Simulation summary

crystal	symmetry	case	theory	remark	result
Sc6PAs5	C2/m, #12	-	SG4	doubtful: it includes the strain energy of another functional's geometry	formation energy -1.4 eV per atom
ordered Sr0.5Ca0.5CuP	P-3m1, #164	neutral Ca_Cu, 24 atoms/cell	r2SCAN-L	-	electronic DOS in a window of about ±0.4 eV centered on the Fermi energy 0.312 states/eV per atom
SrCuGaN(100)	P4/nmm, #129	thickness t = 7.5 Å	r²SCAN	-	specific surface energy 1.0 J m-2
SrZnBiH	P3m1, #156	-	vdW-DF3-opt1	-	calculated max. energy gap near EF 0.418 eV; calculated energy gap between occupied and unoccupied states 0.418 eV
ThCo9Si2	I4_1/amd, #141	neutral V_Co (10-fold site), 24-atom cell, chemical potentials of the pure elements	HSE	doubtful: it includes the strain energy of another functional's geometry	defect formation enthalpy ΔHf 1.1 eV
TaWO4	Cm, #8	-	HISS	-	electronic DOS in a window of about ±0.2 eV centered on the Fermi energy 0.125 states/eV per atom
GdTe2	P4/nmm	-	HSE	-	net magnetization 2.3 Bohr magnetons per atom
IrPtNi3Al5(110)	P4mm, #99	thickness t = 4.1 Å	HSE	-	electron work function 4.9 eV